DFT results

Ca on 3C-SiC(001) by DFT (r2SCAN) → interfacial energy 1.03 J m⁻²
β-Al0.25In0.5Ga1.25O3/β-In0.25Ga1.75O3 on β-Ga2O3(010) by a dielectric-dependent hybrid + spin-orbit coupling → electron barrier from β-Al0.25In0.5Ga1.25O3 into β-In0.25Ga1.75O3 0.094 eV, calculated Eg(β-Al0.25In0.5Ga1.25O3) 4.582 eV, calculated Eg(β-In0.25Ga1.75O3) 4.846 eV
tetragonal FePt(101) deposited on trigonal Ta2C(0001) by r²SCAN+rVV10 → interfacial work of separation 5.11 J m⁻², shortest interatomic distance across the interface 2.55 angstrom, ΔΦ (FePt relative to Ta2C) -0.20 eV
monoclinic Nb2O5(100) covered by trigonal SiO2(10-10) by r²SCAN+rVV10 with HSE06 band edges → hole barrier from SiO2 into Nb2O5 -1.07 eV, electron barrier from Nb2O5 into SiO2 2.68 eV
interface between NbB2 and ZnO(000-1) by DFT (r2SCAN) → interfacial energy -0.47 J m⁻²
interface between Zr5Pb3 and GaN(0001) by DFT (r2SCAN) → interfacial energy 0.22 J m⁻²
cubic Co2FeSi(100) deposited on monoclinic Al2O3(100) by r²SCAN+rVV10 (remark: this method failed a lab check: work of separation) → interfacial work of separation 1.72 J m⁻²
orthorhombic ScAlN2(110) deposited on cubic FeCo(110) by r²SCAN+rVV10 (remark: an idealized interface; this method failed its lab check) → relaxed-ion inverse interface capacitance -0.7 m²/F, EOT increase with ions allowed to relax -0.3 angstrom
monoclinic Nb6C5(11-1) deposited on tetragonal CsN3(101) by r²SCAN+rVV10 (remark: this method failed a lab check: work of separation) → interfacial work of separation 1.62 J m⁻²
Cmcm HfGe2(010) on Cmc21 Bi2GeO5(100) by r²SCAN+rVV10 → shortest interatomic distance across the interface 2.07 angstrom, interface dipole -1.35 eV
P-3m1 HfS2(0001) on P63/mmc LiO(0001) by r²SCAN+rVV10 → interfacial work of separation 0.49 J m⁻², shortest interatomic distance across the interface 2.72 angstrom, interface dipole 2.29 eV
cubic GaN(110) covered by tetragonal AgGaTe2(101) by r²SCAN+rVV10 with HSE06 band edges → hole barrier from AgGaTe2 into GaN 1.61 eV, electron barrier from GaN into AgGaTe2 -0.34 eV
GaN channel with an a-Ga0.8Si0.2O1.6 dielectric by dielectric-dependent PBE0 (remark: a learned potential made the glass) → calculated gate dielectric bandgap 5.642 eV
Cmce P(010) on Fm-3m AgCl(110) by r²SCAN+rVV10 → interfacial work of separation 0.58 J m⁻², shortest interatomic distance across the interface 2.53 angstrom, interface dipole -1.01 eV
P63/mmc BN(0001) on I41/amd BaCu2O2(101) by r²SCAN+rVV10 → interfacial work of separation 0.33 J m⁻², shortest interatomic distance across the interface 3.12 angstrom, interface dipole 0.09 eV
tetragonal AgInS2(101) covered by cubic ErNiSb(110) by r²SCAN+rVV10 with HSE06 band edges (remark: 4f levels left out) → hole barrier from ErNiSb into AgInS2 1.20 eV, electron barrier from AgInS2 into ErNiSb 0.15 eV
tetragonal Bi2OS2(001) deposited on rhombohedral RbHoSe2(11-20) by r²SCAN+rVV10 → interfacial work of separation 0.47 J m⁻², shortest interatomic distance across the interface 2.89 angstrom, interface dipole 0.30 eV
interface between TiPdGe and Si(110) by r²SCAN with HSE06 band edges (remark: this method failed its lab check) → n-type barrier height 0.57 eV, p-type barrier height 0.55 eV
tetragonal HfSiO4(101) covered by tetragonal BPO4(100) by r²SCAN+rVV10 with HSE06 band edges → hole barrier from BPO4 into HfSiO4 -4.87 eV, electron barrier from HfSiO4 into BPO4 -2.52 eV
hexagonal Ti2GaC(0001) contact on monoclinic Ta2O5(110) by r²SCAN+rVV10 with HSE06 band edges (remark: this method failed a lab check: a barrier's change between two metals on one substrate) → n-type barrier height 0.53 eV, p-type barrier height 4.16 eV
Cd3Nb/a-Al2O3 interface by DFT (r2SCAN) (remark: a learned potential made the glass) → vacuum WF of the gate electrode with the dielectric removed 3.849 eV, unrelaxed W_sep 0.630 J m⁻²
β-In0.25Ga1.75O3/β-Al0.25In0.25Ga1.5O3 heterojunction, coherently strained to (−201)-oriented β-In0.25Ga1.75O3 by a dielectric-dependent hybrid + spin-orbit coupling → electron barrier from β-In0.25Ga1.75O3 into β-Al0.25In0.25Ga1.5O3 0.145 eV, calculated Eg(β-In0.25Ga1.75O3) 4.757 eV, calculated Eg(β-Al0.25In0.25Ga1.5O3) 4.881 eV
interface between Gd3Si5 and c-BN(110) by r²SCAN with HSE06 band edges (remark: this method failed its lab check; 4f levels left out) → n-type barrier height 2.65 eV, p-type barrier height 3.13 eV
cubic Cu3TaTe4(100) covered by tetragonal Cu2HgSiTe4(001) by r²SCAN+rVV10 with HSE06 band edges → hole barrier from Cu2HgSiTe4 into Cu3TaTe4 0.49 eV, electron barrier from Cu3TaTe4 into Cu2HgSiTe4 -0.45 eV